Simulation summary

We ran DFT-r2SCAN on Sc₄HfZr [C2/c] and found that its states at Fermi level with spin-orbit coupling is 0.98 per eV per atom and its cohesive energy with spin-orbit coupling is 4.59 eV/atom.